Compound	Symmetry	Functional	Result
RbNaNbCl6	P-31c	HSE06	calculated direct gap Eg^dir 1.62 eV
InCrSnCl6	P312	HSE06	calculated direct gap Eg^dir 2.15 eV; calculated E_gap with SO coupling 2.08 eV